Simulation summary

When C7H6N4S (space group P-1) (at p = 0.5 GPa) is calculated with r²SCAN+D3(BJ), the relative change in volume ΔV/V_0 is -3.897 %.